{"compound": "Cs₃BrI₂", "space_group": "P4/mmm, tetragonal", "system": "+1.5% biaxial strain parallel to (001), zero out-of-plane strain", "method": "LDA", "min. optical phonon freq. at Γ (imag. as negative) [cm^-1]": 28.41}